Simulation summary

fluorite-type NpH₂, tantalum incorporated on the neptunium sublattice (TaNp), 1 in every 16 substituted | MACE-MPA-0 (machine-learned potential) (remark: not the ground state) | substitution energy: -0.18 eV